DFT results

r2SCAN-D4/SMD//B3LYP-D4 gives the Sn–O scission reaction between HF and a water-solvated tin silicate cluster (Sn(OH)₃-OSi(OH)₃) (3 further explicit waters, etchant at 1 mol/L, a path on which the metal first binds the new group) (remark: this method missed its lab check; the metal has fewer neighbors than in many solids, so may react far more easily than its film; the metal may hold too few waters; ωB97M-V's barriers on metals are below measured ones; forms with a further bridge, which can be much lower, were left out) a Gibbs energy barrier at 25 °C (largest rise from the reactants or any minimum reached first, even off the path) of 49.7 kJ/mol and a log10 of the Eyring rate per bond in s⁻¹ (25 °C, 1 mol/L of etchant) of 4.1. DLPNO-CCSD(T)/CBS//B3LYP-D4 plus ωB97M-V/SMD solvation predicts that the reaction of aqueous HF with Si(GeH₃)(OH)₂-H (a cluster model of SiGe) that breaks the Si-H bond (3 further explicit waters, etchant at 1 mol/L, associative path) (remark: this method missed its lab check) has a Gibbs energy barrier at 25 °C (largest rise from the reactants or any minimum reached first) of 75.8 kJ/mol and a log10 of the Eyring rate per bond in s⁻¹ (25 °C, 1 mol/L of etchant) of -0.5.